| Crystal | Space group | Functional | Remark | Bulk modulus [GPa] | measured |
|---|---|---|---|---|---|
| Zr2TiCo3Cu6 | No. 63 | EAM (force field) | doubtful: it relaxed to a cell whose proportions differ from the given one's by over 8% | 125 | - |
| Ba2BiCl | R-3m | r2SCAN | - | 21 | - |
| Co3Zn4 | No. 166 | SevenNet-l3i5 (machine-learned potential) | doubtful: the cells may differ in a second way, such as a distortion that only some of them made, so their differences needn't come from the stated change | 120 | - |
| cubic CdTe | - | r2SCAN | - | 41 | bulk modulus = 42 GPa (zincblende) |
| Ba3Sr2CdO6 | No. 5 | MACE-MPA-0+D3(BJ) (machine-learned potential) | - | 70 | - |
| Nb6WSi | No. 200 | HSE06 | - | 201 | - |
| TaF3Br | No. 12 | HSE06+D3(BJ) | - | 19 | - |
| KAgRuCl6 | No. 149 | MACE-MPA-0 (machine-learned potential) | - | 12 | - |